PET-OMat-S (machine-learned potential) run on NbWRu2O8 [P2/m], +0.8% biaxial strain in the (100) plane (remark: doubtful: it relaxed to a cell whose proportions differ from the given one's by over 8%) finished: strain energy Es = 1.212 meV per atom, half-trace of the in-plane stress tensor (compression negative) = 2.015 GPa
GFN1-xTB (tight binding) run on In2Ga3AlN6 [Cm], +3% biaxial strain in the (001) plane finished: strain energy Es = 11.08 meV per atom, half-trace of the in-plane stress tensor (compression negative) = 4.048 GPa
PET-MAD-S 1.6 (machine-learned potential) run on W2Mo3N5 [P-6m2], -1.6% biaxial strain in the (0001) plane finished: strain energy Es = 8.991 meV per atom, half-trace of the in-plane stress tensor (compression negative) = -9.451 GPa
GGA-PBEsol run on Sn2GeTe3 [P-3m1], +1.2% shear strain between [1-100] and [0001] finished: strain energy Es = 0.735 meV per atom, shear stress component = 0.682 GPa
PET-OMAD-S (machine-learned potential) run on Sn3Si7 [I-4m2], -1.5% uniaxial strain along [001] finished: strain energy Es = 1.127 meV per atom, σ (uniaxial, tension positive) = -0.938 GPa
SevenNet-l3i5 (machine-learned potential) run on SnSi2Ge3 [P3m1], -1% uniaxial strain along [0001] finished: strain energy Es = 0.655 meV per atom, σ (uniaxial, tension positive) = -0.875 GPa
MEAM (force field) run on Co7Pd3 [P3m1], +0.5% uniaxial strain along [1-100] finished: strain energy Es = 0.214 meV per atom, σ (uniaxial, tension positive) = 1.108 GPa
SevenNet-l3i5 (machine-learned potential) run on Ga2PBi [R3m], -3% uniaxial strain along [0001] finished: strain energy Es = 4.794 meV per atom, σ (uniaxial, tension positive) = -1.951 GPa
Buckingham (force field) run on TiO2 (titanium(IV) oxide) [Pnma], +1.5% biaxial strain in the (001) plane (remark: doubtful: it relaxed to a cell whose proportions differ from the given one's by over 8%) finished: strain energy Es = 2.781 meV per atom, half-trace of the in-plane stress tensor (compression negative) = 1.750 GPa
PET-MAD-S 1.6 (machine-learned potential) run on Ga2AlAs3 [P-4m2], +3% biaxial strain in the (110) plane finished: strain energy Es = 12.98 meV per atom, half-trace of the in-plane stress tensor (compression negative) = 2.968 GPa
SevenNet-l3i5 (machine-learned potential) run on SnSi3C2Ge2 [Cm], -1% uniaxial strain along [001] (remark: doubtful: it relaxed to a cell whose proportions differ from the given one's by over 8%) finished: strain energy Es = 0.662 meV per atom, σ (uniaxial, tension positive) = -1.254 GPa
rigid-ion Morse (force field) run on Mg5Zn2O7 [I4/mmm], -1.2% uniaxial strain along [001] finished: strain energy Es = 1.092 meV per atom, σ (uniaxial, tension positive) = -3.171 GPa